NaIn2GaI4 (P2/m) / rev-vdW-DF2 / average electron effective mass: 0.28 m_0
KYTe2 (P-3m1) / r2SCAN meta-GGA / average electron effective mass: 0.60 m_0
Ag3AuTe2 (R32) / r2SCAN meta-GGA (remark: doubtful) / average electron effective mass: 0.32 m_0
ordered CdSi0.5Ge0.5P0.5As1.5 (P1) / MS0 / average electron effective mass: 0.07 m_0
Sc2ZnGeO6 (R3) / r2SCAN meta-GGA / average electron effective mass: 0.51 m_0
HfAuGa (F-43m) / LMBJ / average electron effective mass: 0.42 m_0
Au3TaTe4 (P-43m) / DFT-LDA / average electron effective mass: 0.26 m_0
NaRhS2 (P-3m1) / WC / average electron effective mass: 0.36 m_0
Lu2TeH4 (R-3m) / r2SCAN meta-GGA / average electron effective mass: 0.66 m_0
YHCl2 (P63/mmc) / DFT-LDA / average electron effective mass: 0.69 m_0
Cs2Na2OI2 (I4/mmm) / GGA-PBEsol / average electron effective mass: 0.30 m_0
K6Au2SeS3 (R3) / r2SCAN+D3(BJ)-ATM / average electron effective mass: 0.50 m_0
K2HgPbO4 (P2/m) / HISS+SOC / average electron effective mass: 0.36 m_0
B2NP (P-4m2) / r2SCAN+D4 / average electron effective mass: 0.30 m_0
GaNbO4 (F-43m) / GGA-PBEsol (remark: doubtful) / average electron effective mass: 0.89 m_0
MgTiO3 (Cmc21) / r2SCAN meta-GGA (remark: doubtful) / average electron effective mass: 2.12 m_0
CsBiS2 (R3m) / r2SCAN meta-GGA / average electron effective mass: 0.26 m_0
LiLa2TaS4O2 (P1) / HSE06 hybrid DFT / average electron effective mass: 0.91 m_0
MgBe5S2Te4 (P3m1) / vdW-DF2 / average electron effective mass: 0.33 m_0
CsInBr2 (C2/c) / DFT-LDA (remark: doubtful: it relaxed to a cell whose proportions differ from the given one's by over 8%) / average electron effective mass: 0.51 m_0
Rb2CaThTe4 (P2/m) / r2SCAN+rVV10 / average electron effective mass: 0.66 m_0
ordered Cd0.5Zn0.5S0.75Se0.25 (Pmm2) / AM05 / average electron effective mass: 0.13 m_0
Au2InScSe3S (P1) / r2SCAN meta-GGA / average electron effective mass: 0.53 m_0
ordered RbVBr2.5Cl0.5 (Amm2) / HSE03 (remark: not the ground state) / average electron effective mass: 0.83 m_0